DFT results

| compound | symmetry | system | theory | elastic strain energy [meV atom⁻¹] | ⟨σ∥⟩ (tension positive) [GPa] |
|---|---|---|---|---|---|
| CaC2 | I4/mmm, No. 139 | +1.6% (100) biaxial strain | optB88-vdW | 4.234 | 2.665 |